DFT results

Crystal  Space group  Theory  Result
Nb3SIBr3Cl3  P3m1  r2SCAN+rVV10  mean Bader charge on niobium atoms 1.58 e; mean Bader charge on sulfur atoms -0.86 e; mean Bader charge on iodine atoms -0.45 e; mean Bader charge on bromine atoms -0.57 e; mean Bader charge on chlorine atoms -0.58 e
Ba-Mg compound BaMg13  Fm-3c  r2SCAN  mean Bader charge on barium atoms 1.22 e; mean Bader charge on magnesium atoms -0.09 e
Ag3Ge4Te8  C2/m  r2SCAN+rVV10  mean Bader charge on silver atoms 0.17 e; mean Bader charge on germanium atoms 0.42 e; mean Bader charge on tellurium atoms -0.28 e
strontium vanadium oxide Sr4V4O11  Pm  r2SCAN+U  mean Bader charge on strontium atoms 1.61 e; mean Bader charge on vanadium atoms 2.03 e; mean Bader charge on oxygen atoms -1.32 e